At the RPBE level, a Nb adatom on Ag(111) (adsorbed without reacting with the surface) (remark: the same calculation in r2SCAN+rVV10 missed its lab check) shows a binding energy against the free atom (positive if bound) of 2.15 eV.